DFT results

Calculations on HgEu3STe3 (R3m, #160) (under biaxial strain of +2% in the (11-20) plane) with DFT-HSE06 yield a net magnetic moment μ of 2.62 Bohr magnetons per atom.